{"formula": "borophosphosilicate glass with a 3:2:14 molar ratio of boron to phosphorus to silicon (model composition Si28B6P4O75)", "case": "reaction P-O + H2S → P-SH + H-O of one molecule with one P-O bond, at one 1.56 Å bond picked as typical, with the attacked P bonded to 4 O, and the leaving O to 1 P and 1 Si at an angle of 134° to the bond, before the molecule comes", "xc": "r2SCAN+rVV10", "remark": "the glass is a bond-switching model", "net atomic charge on the attacked P (Bader) [e]": 3.76, "Bader charge of the leaving oxygen [e]": -1.60}